First-principles data

compound & space group & system & experimental value & theory & result \\
\hline
Hf$_6$AlP$_2$ & #23 & - & - & r²SCAN+rVV10 & energy of formation -0.9 eV/atom \\
NiCrO2 & P21/m & - & - & r²SCAN+U & shear modulus 65 GPa; Young's modulus 173 GPa \\
K$_2$SrRu$_2$O$_7$ & #139 & (001) slab & - & DFT-r2SCAN & ionization energy 3.4 eV \\
HfRu$_2$Se$_6$ & #6 & - & - & r²SCAN+rVV10 & energy of formation -0.8 eV/atom \\
CsPO$_3$ (caesium metaphosphate) & #198 & - & - & r²SCAN0 & volume 20 Å³/atom \\
(CH3F)2(Cl2) & C2/m & - & - & rev-vdW-DF2 & density 1.44 g/cm³; energy above competing phases 270 meV/atom \\
TiGeMoS$_4$ & #57 & - & - & r²SCAN+rVV10 & volume 18 Å³/atom \\
ReRuOsIr & #38 & - & - & the RPA on the volume (on r²SCAN's orbitals) & volume by the RPA 14.02 Å³ per atom \\
YRh$_2$Hg & #123 & - & - & r²SCAN+rVV10 & net moment 0.0 μB/atom \\
Lu$_2$RuO$_5$ & #8 & - & - & DFT-r2SCAN & density 9.08 g/cm³; energy above competing phases 111 meV/atom; cohesive energy 6.40 eV/atom; states at Fermi level 0.19 per eV per atom \\
Mo$_2$Se$_5$ & #143 & - & - & r²SCAN+rVV10 & energy of formation -0.6 eV/atom \\
Ca$_{38}$Mn$_7$Bi$_{15}$N$_{15}$ & #12 & - & - & r²SCAN+rVV10 & volume 22 Å³/atom \\
Sr$_2$LaCu$_3$O$_6$ & #51 & - & - & DFT-HSE06 & energy of formation -1.9 eV/atom \\
ScZrN & #156 & - & - & DFT-r2SCAN & net moment 0.1 μB/atom \\
LiCuO$_2$ & #227 & - & - & r²SCAN+U & shear modulus 84 GPa; Young's modulus 209 GPa \\
α-PbO2-type calcium dichloride & - & (021) slab & - & DFT-r2SCAN & surface energy 0.3 J/m2 \\
Mg$_3$ScAlN$_4$ & #14 & - & - & DFT-r2SCAN & calculated least direct gap 1.66 eV \\
Ti$_5$Ni$_8$Ga$_3$ & #221 & - & - & DFT-PBEsol & density 7.58 g/cm³; energy above competing phases 57 meV/atom; states at Fermi level 0.81 per eV per atom \\
Bi (elemental bismuth) & #165 & - & Bi (rhombohedral, R-3m): cohesive energy 2.18 eV per atom; Bi (α, R-3m): density 9790 kg/m³ (293 K) & r²SCAN+rVV10 & density 8.84 g/cm³; energy above competing phases 83 meV/atom; cohesive energy 2.44 eV/atom; states at Fermi level 0.15 per eV per atom \\
CrRu & #51 & - & - & DFT-r2SCAN & volume 13 Å³/atom \\
Zn$_2$InN & #156 & - & - & DFT-r2SCAN & net moment 0.0 μB/atom \\
Be$_3$WN$_4$ & #215 & - & - & DFT-HSE06 & calculated least direct gap 4.46 eV \\
Cs$_4$TeS$_5$ & #11 & start: HSE06 & - & derived from G0W0 from HSE06 & widening of HSE06's gap by G0W0 1.29 eV \\
CdMn$_3$S$_4$ & #215 & - & - & DFT-r2SCAN & net moment 0.0 μB/atom \\
HgZnSe$_2$ & #160 & - & - & r²SCAN+rVV10 & calculated band gap 0.2 eV \\
orthorhombic perovskite lanthanum orthochromite & - & - & - & r²SCAN+U & weak magnetisation μ0M 7.4 mT \\
SnCF$_8$ & #7 & - & - & DFT-r2SCAN & density 3.17 g/cm³; energy above competing phases 28 meV/atom; cohesive energy 4.08 eV/atom \\
Al$_4$Si$_2$C$_5$ & #166 & - & - & r²SCAN+rVV10 & shear modulus 143 GPa; Young's modulus 342 GPa \\
LiGaSiSe$_4$ & #7 & (010) slab & - & DFT-r2SCAN & ionization energy 6.2 eV \\
LiYTeSe & #160 & - & - & r²SCAN+rVV10 & net moment 0.0 μB/atom \\
Ag$_2$CdSiTe$_2$Se$_2$ & #5 & - & - & r²SCAN+rVV10 & net moment 0.0 μB/atom \\
MnFe$_2$IrB$_2$ & #109 & (110) slab & - & DFT-r2SCAN & work function 5.0 eV \\